DFT results

- L12-ordered Fe3Pt, silicon atom occupying a platinum lattice site, substituted fraction x = 1/8: HSE06 (remark: doubtful: it includes the strain energy of another functional's geometry) substitution energy E_sub 1.26 eV
- HfPtSi [Pnma], Sn substituting for Pt, 1 in 8: optPBE-vdW (remark: doubtful: it includes the strain energy of another functional's geometry) substitution energy E_sub 3.92 eV
- Pb2SeTe [#10], sulfur atom occupying a selenium lattice site (site 2 of 2), substituted fraction x = 1/6: MS0 (remark: doubtful: it includes the strain energy of another functional's geometry) substitution energy E_sub 0.10 eV
- La3InO [R-3m], Si substituting for In, 1 in 7: PBEsol substitution energy E_sub 0.30 eV
- Ga2AlN3 [#9], phosphorus atom occupying a nitrogen lattice site (site 2 of 3), substituted fraction x = 1/24: HSE06 substitution energy E_sub 2.78 eV
- SrNi4O8 [#166], aluminum atom occupying an oxygen lattice site (site 2 of 2), substituted fraction x = 1/16: PBEsol substitution energy E_sub -1.56 eV
- Ti2Rh [#139], calcium atom occupying a rhodium lattice site, substituted fraction x = 1/9: r2SCAN+SOC substitution energy E_sub 4.87 eV
- La7Pt2Te2 [#44], potassium atom occupying a lanthanum lattice site (3-fold site), substituted fraction x = 1/21: r2SCAN substitution energy E_sub 1.07 eV